Computed values

BeCo4GeB2 (I4/mcm) | DFT (r2SCAN) | shear modulus: 109 GPa | Young's modulus: 278 GPa
Co2Sc (P63/mmc), spin polarization neglected | DFT (r2SCAN) | shear modulus: 76.9 GPa | Young's modulus: 201 GPa
Mo3Gd2O12 (P-421m) | DFT (r2SCAN) | shear modulus: 31 GPa | Young's modulus: 79 GPa
Y4Te5 (I4/m) | DFT (r2SCAN) | shear modulus: 31 GPa | Young's modulus: 76 GPa
Mg3TeSe2 (Immm) | r2SCAN+rVV10 | shear modulus: 42 GPa | Young's modulus: 102 GPa
Ta8CaC8 (Cmmm) | DFT (r2SCAN) | shear modulus: 95 GPa | Young's modulus: 237 GPa
Ru2ZnAl2 (I4mm) | DFT (r2SCAN) | shear modulus: 95 GPa | Young's modulus: 243 GPa
SnCu3Tl2O6 (P-3m1) | r2SCAN+U+rVV10 | shear modulus: 33 GPa | Young's modulus: 82 GPa
Ta2TiC3 (Immm) | DFT (r2SCAN) | shear modulus: 230 GPa | Young's modulus: 556 GPa
mullite-type Al4Bi2O9 | DFT-PBEsol | shear modulus: 72 GPa | Young's modulus: 177 GPa
Cu2LiCsSi4O12 (C2/m) | r2SCAN+U | shear modulus: 41 GPa | Young's modulus: 103 GPa
double perovskite MoNiBa2O6 | DFT (r2SCAN) | shear modulus: 76 GPa | Young's modulus: 194 GPa
Sr3Sn2Se5 (C2/m) | r2SCAN+rVV10 | shear modulus: 28 GPa | Young's modulus: 71 GPa
VCuO4 (P-1) | r2SCAN+U | shear modulus: 68 GPa | Young's modulus: 170 GPa
AlFe7 (I4/mmm) | DFT (r2SCAN) | shear modulus: 68 GPa | Young's modulus: 180 GPa
Cr2Sn3O22P4 (P-1) | r2SCAN+rVV10 | shear modulus: 24 GPa | Young's modulus: 60 GPa
WBiCaNaO6 (R3) | DFT (r2SCAN) | shear modulus: 33 GPa | Young's modulus: 90 GPa
Si2SeS3 (I41/acd) | DFT (r2SCAN) | shear modulus: 11 GPa | Young's modulus: 27 GPa
patronite VS4 | r2SCAN+rVV10 | shear modulus: 11 GPa | Young's modulus: 29 GPa
CuBC4N4 (P-43m) | r2SCAN+rVV10 | shear modulus: 6 GPa | Young's modulus: 18 GPa
Mn8Ca6Na2H3Si15BO45 (P1) | r2SCAN+U | shear modulus: 49 GPa | Young's modulus: 124 GPa
Sr4GeP4 (P-43n) | DFT (r2SCAN) | shear modulus: 32 GPa | Young's modulus: 80 GPa
Mo2ZrN4 (Pbcn) | DFT (r2SCAN) | shear modulus: 131 GPa | Young's modulus: 337 GPa
RbHf7N8 (P-6m2) | DFT (r2SCAN) | shear modulus: 128 GPa | Young's modulus: 318 GPa